Computed values

LDA predicts that Ca-Si co-doped wurtzite GaN with 25% Ca and 25% Si on the cation sites (zero stress, one Ga<sub>24</sub>Ca<sub>12</sub>Si<sub>12</sub>N<sub>48</sub> SQS supercell, coherent switching path through the planar layered-hexagonal structure) (remark: the same calculation in r2SCAN+rVV10 missed its lab check; real films switch at far lower fields) has a homogeneous-switching coercive field from the path's steepest slope, forward of 37.1 MV/cm and an intrinsic coercive field for backward switching, from the steepest slope of the energy path of 44.4 MV/cm.

PBE0-D3(BJ)//ωB97X-D3(BJ) gives gaseous Mn(O2CH)2 (name: bis(formato)manganese) (remark: not checked against measurements) a vertical IE of 10.14 eV and an adiabatic ionisation potential (AIP) of 8.72 eV.

CCSD(T)//ωB97X-D3(BJ) gives the gas-phase dissociative electron attachment e⁻ + SiH3(OH) → SiH2(OH) + H⁻ (remark: not checked against measurements) a thermodynamic threshold energy at 0 K of 3.22 eV.

binary-encounter-Bethe (BEB) theory on Hartree-Fock orbitals with an ωB97M-V threshold gives gaseous Si(iPr)F3 (name: trifluoro(isopropyl)silane) (remark: not checked against measurements) a total ionisation cross section σ<sub>ion</sub> for 100 eV electrons of 12.2 Å², a total ionisation cross section σ<sub>ion</sub> for 200 eV electrons of 10.4 Å², a total ionisation cross section σ<sub>ion</sub> for 500 eV electrons of 6.48 Å² and a total ionisation cross section σ<sub>ion</sub> for 1000 eV electrons of 4.03 Å².

optB88-vdW//r²SCAN+rVV10 gives the reaction RuO4 → RuO3* + O* at a full inhibitor layer of butanethiol (bound by BuSH → C4H9S* + ½ H2; 5.6 per nm²), less one molecule per cell, on bare (100) face of TiN (cell footprint 1.78 nm²) (remark: not checked against measurements; its electronic state is in doubt; the inhibitors move aside, over an unknown barrier; the reference layer relaxed to a lower form; the top may be a constrained point on the way into the layer) a transition-state energy referenced to the reactants at infinite separation of -0.37 eV and a transition-state energy difference between the inhibited and uninhibited surfaces (inhibited − uninhibited, each at its best site) of 5.70 eV.

LDA gives anatase TiO2 with 4 Al for Ti and 2 O vacancies in 16 formula units (lowest arrangement found, stress-free, space group P-1, the ideal anatase cell's axes a ≤ b, single domain at 0 K and fixed strain) (remark: the same calculation in r2SCAN+rVV10 missed its lab check; a lower form of the anatase cell exists) a large-signal permittivity along b over ±1 MV/cm of 20.3, an induced polarisation along the b axis at 1 MV/cm of 1.71 μC/cm² and a b-axis energy storage density (ESD) at 1 MV/cm of 0.85 J/cm³.

ωB97M-V//ωB97X-D3(BJ) predicts that gaseous CI2 (name: diiodomethylene) has a ground state multiplicity M of 1.

PBEsol ΔSCF on HSE06 geometries gives a Zn atom (bonded to 4 O at 1.94 to 2.06 Å; 2.3 Å from the defect's centre; 7.0 Å into the amorphous InGaZnO4 from the interface) at an O vacancy (charge 0; 6.4 Å into the amorphous InGaZnO4 from the interface) in a stack of a-Al<sub>2</sub>O<sub>3</sub>-coated a-InGaZnO<sub>4</sub> (remark: atoms' shifts narrowly missed their lab check; one small model of the interface) a Zn 2p binding energy shift with respect to the same atom without the defect of 0.47 eV, an initial-state component of the Zn 2p CLS vs. the same atom in the defect-free cell of 0.66 eV and a core-hole screening contribution to the Zn 2p shift with respect to the same atom in the absence of the defect of -0.19 eV.

LAK on r²SCAN geometries predicts that an O atom (bonded to 3 In and 1 Ga; 3.44 Å from the defect) at an O vacancy (charge +2; the missing O was bonded to 3 In; nearest metals In at 2.3 Å, In at 2.4 Å, In at 3.0 Å, Ga at 3.5 Å and In at 3.6 Å) in amorphous InGaZnO4 of low density (5.53 g/cm³) (remark: such values missed their lab check; a learned potential made the glass; includes a lasting rearrangement of the glass) has a ¹⁷O quadrupole coupling C_Q (eQV_zz/h) of -2.88 MHz.

PBEsol on r²SCAN+rVV10 geometries predicts that a short-circuited Mo(110)/Hf<sub>0.5</sub>Zr<sub>0.5</sub>O<sub>2</sub>(001)/Mo(110) capacitor with a polar Pca2_1 film (8 cation planes thick, ordered alloy, bcc Mo strained to fit the film, abrupt single-domain model, polarization counted from cubic fluorite, polarized from bottom to top, with one O vacancy in the outermost layer at the bottom interface, one per 79 Å², neutral cell) (remark: not checked against measurements) has an uncorrected energy cost of creating a vacancy, taking O<sub>2</sub> at 0 K as the reference state of 4.20 eV.

scalar-relativistic CCSD(T) gives an isolated pair of neutral Si and Zr atoms (lowest electronic state found, head-on collision, by centre-of-mass energy) (remark: not checked against measurements) a minimum approach distance at an energy of 1 eV of 1.798 Å, a minimum approach distance at an energy of 3 eV of 1.710 Å, a minimum approach distance at an energy of 10 eV of 1.528 Å, a minimum approach distance at an energy of 30 eV of 1.298 Å, a minimum approach distance at an energy of 100 eV of 1.024 Å and a minimum approach distance at an energy of 300 eV of 0.755 Å.

optB88-vdW//rev-vdW-DF2 gives the reaction RuCl2(CO)2* → RuCl(CO)2* + Cl* on Al-terminated RuAl(100) (remark: the same calculation in rev-vdW-DF2 missed its lab check; the barrier may be too low, as DFT didn't follow the whole path) an activation barrier relative to the adsorbed reactant of 0.26 eV.